Computed values

Formula  Symmetry  Case  Functional  Remark  Result
K4SSe  R-3m, No. 166  -  HSE06  -  theoretical VBM–CBM gap 3.18 eV
InGa3N3As  Cm, No. 8  -  LDA  doubtful: it includes the strain energy of another functional's geometry  formation energy -0.22 eV atom⁻¹
In2Al3P5  I-4m2  at 3 GPa  HSE06  -  volume 21.7 Å3/atom
Cu2AlGa3O8  R-3m, No. 166  -  PBEsol+DMFT  -  largest long-lived d-shell local moment in the paramagnetic state 0.952 Bohr magnetons; largest instantaneous d-shell magnetic moment 0.979 Bohr magnetons
SrGa2S2Se2  Cccm, No. 66  -  r2SCAN+D4  -  formation energy -1.33 eV atom⁻¹
Cd2SeO  Cm, No. 8  -  r2SCAN  doubtful: the cell and its end members may not have kept one structure  enthalpy of mixing ΔH_mix from the P63mc end members CdSe and CdO 85.94 meV per atom
TaNb4Mo  Cmmm  -1% uniaxial strain along [100]  PBEsol  -  volume 17.0 Å3/atom
Cd3Zn2S4Se  R3m  -1% uniaxial strain along [11-20]  MACE-MPA-0 (machine-learned potential)  -  strain energy 0.389 meV per atom; uniaxial stress (tension positive) -0.511 GPa
Ga3SbNAs3  Amm2, No. 38  -  r2SCAN  -  wavenumber of the lowest-lying optical phonon at the Brillouin zone centre (negative if imaginary) 45.69 cm-1
NiRu  P4/mmm, No. 123  -  r2SCAN  -  DOS within ~0.2 eV of EF 1.190 states/eV per atom; mean Fermi speed 4.207 10⁵ m/s
Ti3MoWAl  I4/mmm, No. 139  -  r2SCAN  -  volume 16.0 Å3/atom
Ta2Nb2Pt  Cm, No. 8  -  r2SCAN  -  formation energy -0.30 eV atom⁻¹